When the Σ3 (55-4)/(-1-18)[1-10] asymmetric tilt grain boundary in bcc Ta is calculated with LAK + Landauer transport (remark: the same calculation in r2SCAN missed its lab check), the resistance-area product is 0.546 fΩ m², the mean electron reflection probability for incidence from the (55-4) grain is 46.6 %, the mean electron reflection probability for incidence from the (-1-18) grain is 48.5 % and the area-normalized Landauer conductance is 0.8712 ×10¹⁵ S/m².
We ran a collision-limit estimate on CCSD(T)//PBE0-D3(BJ) on the gas-phase reaction Si(NiPr2)(OMe)3 → Si(OMe)3 + NiPr2 (remark: not checked against measurements) and found that its upper-limit estimate of log10(k∞ / s⁻¹) at T = 200 °C is -26.2, its upper-limit estimate of log10(k∞ / s⁻¹) at T = 300 °C is -18.0 and its upper-limit estimate of log10(k∞ / s⁻¹) at T = 400 °C is -12.3.
We ran PBEsol ΔSCF on r²SCAN+rVV10 geometries on a surface Cu atom (bonded to 9 Cu, and to Cl of the adsorbate; level with the adsorbate-free surface's top heavy atom; one of 3 alike) beside reacted SiMe2Cl2 (split into C2H6ClSi (on Cu) and Cl (on Cu)) on bare Cu(111) (coverage 1.14 per nm²) (remark: its lab check passed, but had no case like this; other products may be lower) and found that its Cu 2p3/2 core-level binding energy relative to EF (calibrated against one experimental peak) is 932.60 eV and its Cu 2p3/2 BE shift from the substrate signal is -0.21 eV.
When a Ga atom (bonded to 4 O; 3.73 Å from the defect) at interstitial H (charge -1; as H on metal; nearest metals Zn at 1.7 Å, Zn at 1.7 Å, Ga at 2.8 Å, Ga at 3.0 Å and Ga at 3.4 Å) in a-In–Ga–Zn–O with cation ratio In:Ga:Zn = 1:3:2 is calculated with LAK on r²SCAN geometries (remark: such values missed their lab check; a learned potential made the glass; usually not the lowest form at this charge), the C_Q(⁷¹Ga) is 15.7 MHz.
We ran transition-state theory with Eckart tunneling on ωB97M-V//ωB97X-D3(BJ) on the gas-phase protolysis SiH(CH3)3 + HI → SiHI(CH3)2 + CH4 (remark: this method missed its lab check on rates) and found that its log₁₀ of the second-order rate constant (cm³ molecule⁻¹ s⁻¹) in the infinite-pressure limit at 100 °C is -32.5, its log₁₀ of the second-order rate constant (cm³ molecule⁻¹ s⁻¹) in the infinite-pressure limit at 200 °C is -28.4, its log₁₀ of the second-order rate constant (cm³ molecule⁻¹ s⁻¹) in the infinite-pressure limit at 300 °C is -25.7 and its log₁₀ of the second-order rate constant (cm³ molecule⁻¹ s⁻¹) in the infinite-pressure limit at 400 °C is -23.8.
We ran DFT-LDA on antipolar o-HfO2 (Pbca) containing 3.12% La and 3.12% Al on a cation basis plus compensating V_O on 1.56% of the O sublattice (zero pressure, one Hf30LaAlO63 SQS) (remark: not checked against measurements) and found that its energy referenced to the polar Pca21 structure is -21.3 meV per formula unit.
We ran ωB97X-D3(BJ) on gaseous PbH4 (name: lead tetrahydride) and found that its zero-point energy is 0.686 eV, its minimum harmonic frequency ω_min is 638 cm-1 and its max. harmonic vib. freq. is 1930 cm-1.
When the reaction Ru(C6H6)(chd)* → Ru(cyclo[CH2CHCHCHCHCH])(C6H6)* + H* on Ru(0001) precovered with 7.5 NH per nm² (1.59 nm² cell, chd: 1,3-cyclohexadiene) is calculated with harmonic transition-state theory on r²SCAN+rVV10//rev-vdW-DF2 (remark: the same calculation in rev-vdW-DF2 missed its lab check on clean surfaces' barriers; may be too fast, as any rise to the separated fragments isn't counted), the lg(k_fwd/s⁻¹) at 200 °C is 5.2, the lg(k_fwd/s⁻¹) at 300 °C is 6.5 and the lg(k_fwd/s⁻¹) at 400 °C is 7.5.